Formula  Case  Functional  Remark  Result
SiH2I2(ad) → SiHI2(ad) + H(ad) on Ni/Si-terminated NiSi(111) precovered with CO at 8.6 × 10¹⁴ cm⁻²  1.16 nm² cell  rev-vdW-DF2  not checked against measurements; the surface itself rearranges; it may split as it lands; the layer rearranges into a higher form than its reference, and a lower one may exist  reaction energy (each species adsorbed separately) 0.38 eV
bare GaN(10-10)  reaction TiCl4 → TiCl3* + Cl* (dissociative adsorption), 0.99 nm² cell  RPBE//r²SCAN+rVV10  not checked against measurements; other bonds change too  reaction energy (from the separated reactants to the product) -1.55 eV
Na2Si2O5 in non-crystalline form  reaction Na-O + HF → Na-F + H-O of one molecule with one Na-O bond, lowest found in a search over such bonds  r²SCAN on r²SCAN+rVV10 geometries  the same calculation in r2SCAN+rVV10 missed its lab check on reaction energies; a learned potential made the glass; the search is unsure in glasses with a metal  reaction energy (from the free gas and the empty glass, negative if favourable) -1.91 eV
reaction Al(N(CH3)2)2(Me-amd)* → Al(N(CH3)2)(Me-amd)* + N(CH3)2* on Al/Cu-terminated θ-CuAl2(101)  Me-amd: N,N'-dimethylacetamidinate  r²SCAN+rVV10//rev-vdW-DF2  this method puts whole depositions too far uphill  reaction energy (each species adsorbed separately) -0.60 eV
the reaction TaCp2* → Ta(cyclo[CCHCHCHCH])(Cp)* + H* on N-terminated ε-TaN(10-11)  -  optB88-vdW//rev-vdW-DF2  this method puts whole depositions too far uphill; an adsorbate's ring lies on the surface, and has nearly left its metal  reaction energy (each species adsorbed separately) -1.20 eV
hydroxylated monoclinic HfO2(-111), with 2.3 terminal OH and 2.3 bridging OH per nm²  reaction O-H* + O-AlMe2* → (O)2AlMe* + CH4 (later ligand exchange; following O-H* + AlMe3 → O-AlMe2* + CH4; the grafted Al is bonded to one O and one OH of the surface), 1.31 nm² cell  rev-vdW-DF2//r²SCAN+rVV10  not checked against measurements  reaction energy (to the separated products) 0.22 eV; reaction energy (to the separated products, at the best site found) 0.00 eV; reaction energy (to the adsorbed products, before desorption) 0.07 eV; desorption energy of the gaseous product 0.15 eV
LaF3(0001)  ligand transfer F* + AlCl(CH3)2 → Cl* + AlF(CH3)2, which hands Cl to a top La atom (originally bonded to 9 F; already with 1 Cl in place of as many F), 1.33 nm² cell  r²SCAN+rVV10  not checked against measurements; other bonds change too; the ligand ends on another atom  reaction energy (from the separated reactants to the separated products) -0.35 eV
In2O3 in non-crystalline form  reaction In-O + NH3 → In-NH2 + H-O of one molecule with one In-O bond, at one 2.24 Å bond picked as typical, with the attacked In bonded to 6 O, and the leaving O to 4 In at angles of 99°, 100° and 103° to the bond  r²SCAN+rVV10  this method missed its lab check on reaction energies; a learned potential made the glass; other bonds change too; the search is unsure in glasses with a metal; the attacked bond doesn't fully break; includes a lasting rearrangement of the glass  reaction energy (from the free gas and the empty glass, negative if favourable) 1.68 eV
the reaction Hf(MeCp)(NH3)* → Hf(MeCp)(NH2)* + H* on Hf/N-terminated HfN(100)  -  optB88-vdW//rev-vdW-DF2  this method puts whole depositions too far uphill  reaction energy (each species adsorbed separately) -2.05 eV
dissociation of adsorbed SiF2I2 into adsorbed SiFI2 and adsorbed F on the Si-terminated (021) surface of ZrSi2 (c < a < b setting)  -  RPBE//rev-vdW-DF2  not checked against measurements  reaction energy (each species adsorbed separately) -0.58 eV
CHCCHCHCO* → CHCHCCH* + CO* on Ir(100)  -  r²SCAN+rVV10//rev-vdW-DF2  not checked against measurements  reaction energy (each species adsorbed separately) -1.03 eV
the reaction SiFI2* → SiFI* + I* on Co/Si-terminated CoSi2(110)  -  r²SCAN+rVV10//rev-vdW-DF2  not checked against measurements  reaction energy (each species adsorbed separately) -0.32 eV
reaction Ni(dmap)2* → Ni(CH3N(CH3)CH2C(CH3)O)(dmap)* + H* on Al-terminated NiAl(100)  dmap: 1-dimethylamino-2-propoxide  r²SCAN+rVV10//rev-vdW-DF2  this method puts whole depositions too far uphill; a bond is so stretched that an adsorbate may be little more than its pieces; close to its periodic image, so may depend on the cell's size  reaction energy (each species adsorbed separately) 0.02 eV
CHOH* → COH* + H* on the Al-terminated D0₂₃ ZrAl3(110) surface  -  r²SCAN+rVV10//rev-vdW-DF2  not checked against measurements  reaction energy (each species adsorbed separately) 0.45 eV
the reaction Rh(cyclo[C(CHCH3)CHCHCHCH])(cod)* → Rh(cod)* + cyclo[C(CHCH3)CHCHCHCH]* on Rh(211)  cod: 1,5-cyclooctadiene  rev-vdW-DF2  this method puts whole depositions too far uphill; a bond is so stretched that an adsorbate may be little more than its pieces; an adsorbate's ring lies on the surface, and has nearly left its metal  reaction energy (each species adsorbed separately) -0.91 eV
As2Se3 in non-crystalline form  reaction As-Se + HF → As-F + H-Se of one molecule with one As-Se bond, at one 2.43 Å bond picked for a low product, with the attacked As bonded to 3 Se, and the leaving Se to 2 As at an angle of 88° to the bond  PBE0-D3(BJ) on r²SCAN+rVV10 geometries  the same calculation in r2SCAN+rVV10 missed its lab check on reaction energies; a learned potential made the glass  reaction energy (from the free gas and the empty glass, negative if favourable) 0.13 eV